First-principles data

Task: estimate the r2SCAN on HSE06 geometries result for the $\mathrm{Ca_{Al}}$–$\mathrm{Si_{Al}}$ pair in corundum (Al$_2$O$_3$) (charge +1, spin 1/2, about C1 symmetry, nucleus: O with 3 Al at 1.86 to 1.94 Å, 1 O at 2.12 Å and 1 Ca at 2.13 Å, 2.12 Å from the atom with the most spin) (remark: in a test radical the isotropic part was over 25% off the all-electron value).
Answer: isotropic ¹⁷O hyperfine coupling a -84.6 MHz and axial ¹⁷O hyperfine coupling b (A∥ = a + 2b) -67.3 MHz